DFT results

r²SCAN predicts that monoclinic Ag<sub>5</sub>Li<sub>5</sub>Mg<sub>2</sub> (space group C2/m, #12) has an optical reflectivity R at 450 nm of 70 %, an optical reflectivity R at 550 nm of 83 %, an optical reflectivity R at 633 nm of 87 % and an optical reflectivity R at 650 nm of 88 %. r²SCAN predicts that rhombohedral Al<sub>4</sub>Ga<sub>2</sub>Zn (space group R-3m, #166) has a cell volume per atom of 16 Å3/atom. r²SCAN predicts that La2NiIn (space group P4/mmm) has a La-site V<sub>zz</sub> of 0.11 ×10²¹ V/m², an EFG asymmetry parameter η at the La site of 0.00, a La quadrupolar coupling magnitude of 0.562 MHz, a highest La NQR frequency of 0.120 MHz, a Ni-site V<sub>zz</sub> of 0.10 ×10²¹ V/m² and an EFG asymmetry parameter η at the Ni site of 0.00. r²SCAN predicts that monoclinic CuLaPd (space group C2/m, #12) has a Cu–Cu nearest-neighbor distance of 2.47 Å, a NN Pd–Cu separation of 2.58 Å and a NN La–Pd separation of 3.06 Å.